Crystal & Functional & Remark & Result \\
\hline
cubic GaP(100)/defect chalcopyrite ZnAl$_{2}$Se$_{4}$(100) stack & r²SCAN+rVV10 with HSE06 band edges & - & VBO (film relative to the substrate) 0.60 eV; CBO (film relative to the substrate) -0.42 eV \\
BeAl$_{2}$O$_{4}$(100) with a NiAl(110) overlayer & r²SCAN+rVV10 & this method failed a lab check: a work of adhesion's change between two substrates & ideal work of separation 1.40 J/m2; work of adhesion (lesser of the work of separation and twice the metal surface energy) 1.40 J/m2; Young contact angle θ$_{Y}$ 107 degrees \\
antifluorite K$_{2}$Te(111) with a cubic GeTe(100) overlayer & r²SCAN+rVV10 & - & ideal work of separation 0.28 J/m2; closest atomic contact across the interface 3.45 Å; interface dipole (ID) 1.07 eV \\
trigonal ZrS$_{2}$(0001)/orthorhombic CuSbS$_{2}$(001) stack & r²SCAN+rVV10 with HSE06 band edges & - & VBO (film relative to the substrate) -0.54 eV; CBO (film relative to the substrate) -0.51 eV \\